Calculated properties

r2SCAN+rVV10 run on bare (010) face of beta-Ga2O3, surface Ga atom (bonded to 3 O, and to Cl of the adsorbate; 0.3 Å below the adsorbate-free surface's top heavy atom) beside reacted MoO2Cl2 (split into ClMoO2 (on Ga and O) and Cl (on Ga)), surface coverage 0.73 nm⁻² (remark: the surface is metastable, as it has a lower form; other products may be lower) finished: shortest Ga–O bond = 1.77 Å, distance from Ga to its farthest bonded O neighbor = 1.95 Å, surface–adsorbate Ga–Cl bond length = 2.17 Å